{"compound": "β-Si3N4(0001) surface terminated with 6.0 OH nm⁻² and 6.0 NH nm⁻²", "system": "reaction Ru(cymene)(chd) → Ru(cymene)* + chd (Ru(cymene)(chd) = (1,3-cyclohexadiene)(p-cymene)ruthenium), 1.50 nm² slab cell, gas phase at 10 Pa", "method": "transition-state theory on optB88-vdW//r2SCAN+rVV10", "remark": "r2SCAN+rVV10 missed its lab check on sticking probabilities; a lower path may exist; from a constrained structure, not a true saddle; the slab has a lower form; with estimated vibrations", "log10(r_net / s⁻¹) per site at 150 °C, competing reactions neglected": -28.1, "log10(r_net / s⁻¹) per site at 250 °C, competing reactions neglected": -22.9, "log10(r_net / s⁻¹) per site at 350 °C, competing reactions neglected": -19.4, "log10(r_net / s⁻¹) per site at 450 °C, competing reactions neglected": -16.9}
{"compound": "bare W(110)", "system": "reaction HfI4 → HfI3* + I* at a full inhibitor layer of acetylacetone (enol) (bound by Hacac → C5H7O2* + ½ H2; 2.7 per nm²), 1.48 nm² cell, gas at 10 Pa", "method": "transition-state theory on optB88-vdW//r2SCAN+rVV10", "remark": "not checked against measurements; from a constrained structure, not a true saddle; the product can fall back, so it assumes a further step that takes 1 s; with estimated vibrations", "log10(r_net / s⁻¹) per site at 150 °C, competing reactions neglected": -21.9, "log10(r_net / s⁻¹) per site at 250 °C, competing reactions neglected": -20.5, "log10(r_net / s⁻¹) per site at 350 °C, competing reactions neglected": -19.5}
{"compound": "amorphous Al2O3 surface with an OH density of 7.2 nm⁻²", "system": "reaction HfCl4 → HfCl3* + Cl*, 1.11 nm² slab cell, gas phase at 10 Pa", "method": "transition-state theory on r2SCAN+rVV10", "remark": "this method missed its lab check on sticking probabilities; includes a surface proton's move; one patch of a glass that a learned potential made; other bonds change too; the product can fall back, so it assumes a further step that takes 1 s; the product is barely a minimum; the slab has a lower form", "log10(r_net / s⁻¹) per site at 150 °C, competing reactions neglected": -1.8, "log10(r_net / s⁻¹) per site at 250 °C, competing reactions neglected": -1.5, "log10(r_net / s⁻¹) per site at 350 °C, competing reactions neglected": -1.2, "log10(r_net / s⁻¹) per site at 450 °C, competing reactions neglected": -1.1}
{"compound": "amorphous SiO2 with 4.1 OH per nm²", "system": "reaction O-[C4H12NSi]* + Hf(NO3)4 → O-Hf(NO3)3* + [C4H12NSi]NO3 at a full inhibitor layer of bis(dimethylamino)dimethylsilane (bound by SiMe2(NMe2)2 + H* → SiC4H12N* + C2H7N; 2.1 per nm²), less one molecule per cell,, 1.45 nm² cell, gas at 10 Pa", "method": "transition-state theory on rev-vdW-DF2//r2SCAN+rVV10", "remark": "not checked against measurements; one patch of a glass that a learned potential made; the reference layer relaxed to a lower form; the slab has a lower form; with estimated vibrations", "log10(r_net / s⁻¹) per site at 150 °C, competing reactions neglected": -19.3, "log10(r_net / s⁻¹) per site at 250 °C, competing reactions neglected": -16.1, "log10(r_net / s⁻¹) per site at 350 °C, competing reactions neglected": -13.9}
{"compound": "amorphous Si2N2O surface terminated with 1.7 NH2, 3.4 OH and 3.4 NH groups per nm²", "system": "reaction O-H* + MoOCl4 → O-MoCl4(OH)*, 1.18 nm² slab cell, gas phase at 10 Pa", "method": "transition-state theory on HSE06-D3(BJ)//r2SCAN+rVV10", "remark": "r2SCAN+rVV10 missed its lab check on sticking probabilities; a higher saddle may lie on the way; its edge-sharing tetrahedra may be unusually reactive; one patch of a glass that a learned potential made; the product can fall back, so it assumes a further step that takes 1 s; the product is barely a minimum; the slab has a lower form; with estimated vibrations", "log10(r_net / s⁻¹) per site at 150 °C, competing reactions neglected": -11.2, "log10(r_net / s⁻¹) per site at 250 °C, competing reactions neglected": -11.3, "log10(r_net / s⁻¹) per site at 350 °C, competing reactions neglected": -11.8, "log10(r_net / s⁻¹) per site at 450 °C, competing reactions neglected": -12.2}
{"compound": "Co native oxide surface model: wurtzite CoO(0001), 5.7 OH/nm², all bridging", "system": "reaction MoCl5 → MoCl4* + Cl* at a full inhibitor layer of acetic acid (bound by AcOH + OH* → C2H3O2* + H2O; 5.7 per nm²), less one molecule per cell,, 1.40 nm² slab cell, gas phase at 10 Pa", "method": "transition-state theory on optB88-vdW//r2SCAN+rVV10", "remark": "not checked against measurements; from a constrained structure, not a true saddle; in the adsorbed product the ligand only bridges to the surface; its electronic state is in doubt; other bonds change too; the rate leaves out the wait in a deeper state, so may be far too fast; the top may be a constrained point on the way into the layer; this method nearly closes the oxide's gap; with estimated vibrations", "log10(r_net / s⁻¹) per site at 250 °C, competing reactions neglected": 4.1, "log10(r_net / s⁻¹) per site at 400 °C, competing reactions neglected": 4.1, "log10(r_net / s⁻¹) per site at 550 °C, competing reactions neglected": 4.0}
{"compound": "TiN (100), bare", "system": "reaction WF6 → WF5* + F* at a full inhibitor layer of butanethiol (bound by BuSH → C4H9S* + ½ H2; 5.6 per nm²), 1.78 nm² slab cell, gas phase at 10 Pa", "method": "transition-state theory on r2SCAN+rVV10", "remark": "not checked against measurements; an unconfirmed saddle; its electronic state is in doubt; other bonds change too; the inhibitors move aside, over an unknown barrier; the product can fall back, so it assumes a further step that takes 1 s; the reference layer relaxed to a lower form; with estimated vibrations", "log10(r_net / s⁻¹) per site at 250 °C, competing reactions neglected": -10.8, "log10(r_net / s⁻¹) per site at 400 °C, competing reactions neglected": -9.6, "log10(r_net / s⁻¹) per site at 550 °C, competing reactions neglected": -10.2}
{"compound": "clean Ru(0001) surface", "system": "reaction RuCp2 → C10H9Ru* + H* (by C-H scission; RuCp2 = bis(cyclopentadienyl)ruthenium) at a full inhibitor layer of bis(dimethylamino)dimethylsilane (bound by SiMe2(NMe2)2 → SiC6H17N2* + ½ H2; 1.9 per nm²), 1.57 nm² slab cell, gas phase at 10 Pa", "method": "transition-state theory on r2SCAN+rVV10", "remark": "not checked against measurements; an unconfirmed saddle; assumes that the H is carried off; the inhibitors move aside, over an unknown barrier; with estimated vibrations", "log10(r_net / s⁻¹) per site at 150 °C, competing reactions neglected": -5.4, "log10(r_net / s⁻¹) per site at 250 °C, competing reactions neglected": -4.5, "log10(r_net / s⁻¹) per site at 350 °C, competing reactions neglected": -3.8}
{"compound": "clean Cu(111) surface", "system": "reaction RuO4 → RuO3* + O* at a full inhibitor layer of 3-hexyne (bound by hexyne → C6H9* + ½ H2; 2.7 per nm²), less one molecule per cell,, 1.48 nm² slab cell, gas phase at 10 Pa", "method": "transition-state theory on rev-vdW-DF2//r2SCAN+rVV10", "remark": "not checked against measurements; the product can fall back, so it assumes a further step that takes 1 s; with estimated vibrations", "log10(r_net / s⁻¹) per site at 150 °C, competing reactions neglected": 1.2, "log10(r_net / s⁻¹) per site at 250 °C, competing reactions neglected": 1.1, "log10(r_net / s⁻¹) per site at 350 °C, competing reactions neglected": 1.0}
{"compound": "amorphous HfO2 with no terminating surface groups", "system": "reaction MoO2Cl2 → MoO2Cl* + Cl*, 1.19 nm² slab cell, gas phase at 10 Pa", "method": "transition-state theory on r2SCAN+rVV10", "remark": "this method missed its lab check on sticking probabilities; no saddle was found; one patch of a glass that a learned potential made; the path is probably at a poor site; the product can fall back, so it assumes a further step that takes 1 s", "log10(r_net / s⁻¹) per site at 150 °C, competing reactions neglected": -1.9, "log10(r_net / s⁻¹) per site at 250 °C, competing reactions neglected": -1.4, "log10(r_net / s⁻¹) per site at 350 °C, competing reactions neglected": -1.1, "log10(r_net / s⁻¹) per site at 450 °C, competing reactions neglected": -0.8}
{"compound": "OH-terminated disordered RuO2 layer on Ru(0001) at 3.8 OH/nm², modelling native ruthenium oxide", "system": "reaction HfCl4 → HfCl3* + Cl*, 1.57 nm² slab cell, gas phase at 10 Pa", "method": "transition-state theory on optB88-vdW//r2SCAN+rVV10", "remark": "r2SCAN+rVV10 missed its lab check on sticking probabilities; a structure isn't fully relaxed; from a constrained structure, not a true saddle; includes a change of the surface's moments; its electronic state is in doubt; one patch of a glass that a learned potential made; the product can fall back, so it assumes a further step that takes 1 s; with estimated vibrations", "log10(r_net / s⁻¹) per site at 150 °C, competing reactions neglected": 3.2, "log10(r_net / s⁻¹) per site at 250 °C, competing reactions neglected": 2.4, "log10(r_net / s⁻¹) per site at 350 °C, competing reactions neglected": 1.8, "log10(r_net / s⁻¹) per site at 450 °C, competing reactions neglected": 0.5}
{"compound": "bare Mo(110)", "system": "reaction Mo(NtBu)2(NMe2)2 → Mo(NtBu)(NMe2)2* + NtBu* (Mo(NtBu)2(NMe2)2 = bis(tert-butylimido)bis(dimethylamido)molybdenum) at a full inhibitor layer of aniline (bound by aniline → C6H6N* + ½ H2; 2.6 per nm²), less one molecule per cell,, 1.54 nm² cell, gas at 10 Pa", "method": "transition-state theory on rev-vdW-DF2//r2SCAN+rVV10", "remark": "not checked against measurements; the product can fall back, so it assumes a further step that takes 1 s; with estimated vibrations", "log10(r_net / s⁻¹) per site at 150 °C, competing reactions neglected": -28.0, "log10(r_net / s⁻¹) per site at 250 °C, competing reactions neglected": -26.4, "log10(r_net / s⁻¹) per site at 350 °C, competing reactions neglected": -25.2}